Simulation summary

r2SCAN+rVV10 gives potassium plutonium zirconium telluride (K₂PuZrTe₄) (P2/m) an intraband plasma frequency of 1.35 eV, a root-mean-square Fermi velocity of 2.20 ×10⁵ m/s, an interconnect figure of merit ρλ of 64.5 ×10⁻¹⁶ Ω m², a minimum plasma frequency of 0.07 eV, a Drude plasma energy (maximum over directions) of 1.69 eV and an electrical resistivity times electron mean free path (ρ·λ) for transport along the best axis of 40.1 ×10⁻¹⁶ Ω m². r2SCAN+rVV10 gives Ba₆AsSe₂Cl₃ (C2/m) an unscreened plasma energy of the conduction electrons of 3.28 eV, a lowest bulk plasmon energy of 1.50 eV, a width Δ(ħω) of the transparency band above the plasmon of 0.76 eV, a solar absorptivity of the opaque material of 65 %, a luminous transmittance T_lum for a 10 nm thin film of 88 % and a width of the hyperbolic region of 0.00 eV. r2SCAN predicts that YHfCu₂Sn₂ intermetallic (P-3m1) has a n(Y 4d) per atom summed over filled states of 2.2, a DOS-weighted average of E − E_F over occupied Y 4d states of -2.23 eV, a n(Hf 5d) per atom summed over filled states of 3.2, a DOS-weighted average of E − E_F over occupied Hf 5d states of -2.58 eV, a n(Cu 3d) per atom summed over filled states of 9.7 and a DOS-weighted average of E − E_F over occupied Cu 3d states of -3.58 eV. r2SCAN gives RuPt₇ intermetallic (Fm-3m) a d ln M/d ln V of 3.39 and a bulk modulus under hydrostatic loading of 259 GPa. r2SCAN predicts that ErHO (F-43m) has an atomic volume of 11.7 A^3/atom. r2SCAN+rVV10 gives Au₃Sn₂Bi₂ intermetallic (C2/m) a partial DOS of Au 5d states at E_F per eV and Au atom of 0.089, a partial DOS of Sn 5s states at E_F per eV and Sn atom of 0.064, a partial DOS of Sn 5p states at E_F per eV and Sn atom of 0.42, a partial DOS of Bi 6s states at E_F per eV and Bi atom of 0.024 and a partial DOS of Bi 6p states at E_F per eV and Bi atom of 0.57. r2SCAN+rVV10 predicts that La₆AsSe₅ (C2/m) has a R(450 nm) of 18 %, a R(550 nm) of 16 %, a R(633 nm) of 15 % and a R(650 nm) of 19 %. r2SCAN gives FrRb₂SiF₇ (P4/mbm) an average net Bader charge per Fr atom of 0.95 e, an average net Bader charge per Rb atom of 0.92 e, an average net Bader charge per Si atom of 3.41 e and an average net Bader charge per F atom of -0.88 e.